Simulation summary

With MS2, we obtain for Ag3Pd3Cd2 intermetallic (Fmmm, no. 69) a theoretical band gap of 0.00 eV.

Calculations on a two-dimensional (2D) nanosheet of Ta2ReS5Se (Cm, no. 8) (1L) with r2SCAN+D3(BJ) yield a theoretical band gap of 0.00 eV.

Calculations on the (11-20) surface plane of Sr6Pt2Pd intermetallic (P-31m, no. 162) (11.0 Å thick) with DFT (PBEsol) yield a density of states within about 0.2 eV of the Fermi level of 0.653 states/eV per atom.

Calculations on cesium palladium gold oxide (Cs2PdAuO4) (Amm2, no. 38) with r2SCAN meta-GGA yield a lattice constant a of 5.999 Å, a lattice constant b of 5.194 Å and a lattice constant c of 12.52 Å.

Calculations on neutral arsenic on the platinum site (next to 1 As) in barium platinum arsenide (Ba2Pt8As) (Cm, no. 8) (33-atom cell, chemical potentials of the pure elements) with SG4 (remark: doubtful: it includes the strain energy of another functional's geometry) yield a defect formation energy of -0.55 eV.

Calculations on ordered Hf1.5Zr0.5CSn (P3m1, no. 156) with DFT (PBEsol) yield a density of states within about 0.4 eV of the Fermi level of 0.357 states/eV per atom.

Calculations on the (001) surface plane of Co2Ag2Cu intermetallic (C2/m, no. 12) (11.0 Å thick) with HSE12s yield a theoretical band gap of 0.00 eV.

Calculations on the (100) surface of CoPd2 (C2/m) (19.4 Å film) with DFT (PBEsol) yield a density of states within about 0.2 eV of the Fermi level of 0.985 states/eV per atom, a spin polarisation near the Fermi level of -68.90 % and a largest spin moment on one atom of 2.099 μB.